First-principles data

NaHoTe$_2$ (R-3m), carriers: electrons; a model fitted to full electron-phonon transport (PBEsol, on bands fitted to HSE06's); best power factor with electrons, as a mean over directions, by a model fitted to full matrix elements 14 μW/(cm K²)
CuTiMoO$_6$ (C2); r2SCAN; largest atomic moment 0.64 μB; magnetisation 0.00 T; lead of parallel spins over the best other order -12.1 meV per magnetic atom